HSE06 with spin-orbit coupling where it matters, at 300 K run on GaIn₃N₄ [I4̄2m, No. 121] finished: conduction-band DOS effective mass from HSE06 = 0.09 mₑ